Simulation summary

With HSE06, we obtain for Rb2SrSn2S4 in C2/m (+1% biaxial strain in the (001) plane) a calculated lowest direct bandgap of 1.499 eV, a strain energy per atom of 0.789 meV/atom and a ⟨σ∥⟩ (tension positive) of 0.450 GPa. Calculations on Li2MnCl4 in I-42m (spins up-up-down) with PBEsol yield an avg. NN distance rNN of 2.339 angstrom. With vdW-DF2, we obtain for Cu₂O₄Y in No. 88 (+3% biaxial (001) strain at constant perpendicular cell length) a net magnetization of 0.1 μB/atom. Calculations on Ba7Sb3N2 in I4/mmm (at 4.5 GPa) with PBEsol yield a mean atomic volume of 31 Å³/atom.